Computed values

crystal & space group & functional & volume [Å³/atom] \\
\hline
KNa2GaH6 & Fm-3m & PBEsol+D3(BJ) & 13.6 \\
TaFeP & Pnma & r2SCAN & 12.5 \\
MgCd$_2$Zn$_5$O$_8$ & No. 6 & r2SCAN & 12.9 \\
Sc$_6$RuSe$_2$ & No. 189 & PBEsol & 19.3 \\